a free-standing (101) film of 6 cation layers cut from rutile (P42/mnm) GeO2, at -2% biaxial strain, bare
functional: r2SCAN+rVV10
remark: not checked against measurements
σ_xx of the identically strained bulk (x ∥ 4.32 Å in-plane lattice vector, tensile > 0): -8.96 GPa
σ_22 for bulk material strained to match the film (axis 2 in-plane and perpendicular to the 4.32 Å cell edge, tension positive): -11.18 GPa
absolute in-plane shear stress of the equally strained bulk along the 4.32 Å lattice vector: 0.00 GPa
in-plane surface stress τ in the direction of the 4.32 Å cell vector (positive in tension): 3.96 N/m
surface stress component perpendicular to the 4.32 Å axis (positive in tension): 4.90 N/m
absolute shear surface stress along the 4.32 Å lattice vector: 0.00 N/m